Computed values

Formula; Symmetry; Case; Theory; Result
BeZn2MgO4; I-42m; -; r²SCAN; "maximum Pockels coefficient r_max 1.82 pm/V; (n³r)_max 11.9 pm/V; max. EO figure of merit n³r/εr (εr parallel to the field) 1.54 pm/V"
YLa2O3; P-3m1; -; r²SCAN; "plasma frequency ωp 4.7 eV; Fermi-surface rms of the electron group velocity 0.53 ×10⁶ m/s; ħω_ln 18 meV; λ-weighted rms phonon frequency √⟨ω²⟩ 24 meV; product λ⟨ω²⟩ of electron-phonon coupling strength and mean-square phonon energy 520 meV²; phonon energy ħω where cumulative λ(ω) reaches λ/2 15 meV"
CuNdOTe; P4/nmm; free holes; r²SCAN+SOC; "maximum PF/τ at 300 K 4.9 ×10¹⁰ W/(m K² s); maximum PF/τ at 600 K 17 ×10¹⁰ W/(m K² s); maximum PF/τ at 900 K 32 ×10¹⁰ W/(m K² s)"
tetragonal ZrOS; P4/nmm; -; HSE06; "electronic part of the relative permittivity (εel) 8.53; index of refraction 2.92; birefringence δ 0.083; reflectance R (hν < Eg) 0.240; optical polarizability 7.06 Å³ per formula unit"
GeNb2O6; Cc; T/K = 300; r²SCAN; "median mean free path (MFP) of heat-conducting phonons 40 nm; median group velocity vg of the heat carriers 3.1 km s⁻¹; thermal-conductivity-weighted median phonon lifetime 12 ps"
tetragonal CoBa2Si2O7; -; -; r²SCAN+U; cv at 298 K 0.431 J g⁻¹ K⁻¹
ZnMoO4; P-1; -; r²SCAN; "most intense Raman peak 978 cm⁻¹; percent area of the most intense Raman band 20; scattering efficiency per unit path length and solid angle of the strongest Raman peak 220 ×10⁻⁹ per cm per sr; total Raman scattering efficiency 1100 ×10⁻⁹ per cm per sr; directionally averaged high-frequency permittivity 3.55"
iron metagermanate clinopyroxene; C2/c; T/K = 600; r²SCAN+U; "50% quantile of the κL-weighted phonon frequency distribution 65 cm⁻¹; 90% quantile of the κL-weighted phonon frequency distribution 193 cm⁻¹"